First-principles data

Calculations on the (11-20) facet of rhombohedral Al4 Ti1 (space group R-3m) (slab thickness = 8.8 Å) with DFT-r2SCAN yield a density of states N(E) averaged over approximately EF ± 0.2 eV of 0.613 states/eV per atom.

Calculations on Cu substituting for Ag in RuNi2AgAl4 (space group P4/mmm) (1 in 4) with PET-OMAD-S (machine-learned potential) yield a substitution energy of -0.63 eV.

With PET-MAD-S 1.6 (machine-learned potential), we obtain for the (010) surface of In2GaAs2Sb (space group Imm2) (6.4 Å film) a γ_surf of 0.63 J/m².

Calculations on cubic In3 N4 Nb1 (space group Pm-3m) with DFT-PBE yield a density of states N(E) averaged over approximately EF ± 0.4 eV of 0.384 states/eV per atom.

Calculations on PbSb2O6-type CaSb2O6 (space group P-31m) with DFT-PBEsol yield a heat of formation of -2.01 eV atom⁻¹.

With DFT-PBEsol, we obtain for cubic Hf (space group Fm-3m) a density of states N(E) averaged over approximately EF ± 0.4 eV of 1.402 states/eV per atom.

With BLYP, we obtain for the (010) surface of Ta2TiC3 (space group Immm) (8.9 Å film) (remark: doubtful: it includes the strain energy of another functional's geometry) a γ_surf of 1.06 J/m².

Calculations on the neutral point defect Cu_i in trigonal Al1 Ga5 N6 (space group P3m1) (48-atom supercell, referenced to the pure elements) with DFT-PBEsol (remark: doubtful) yield an energy of formation of 5.63 eV.